[r²SCAN] IrBiSb (P21/c): formation energy = -0.26 eV per atom
[r2SCAN+rVV10] AlMgPO (Imm2, no. 44): formation energy = -1.75 eV per atom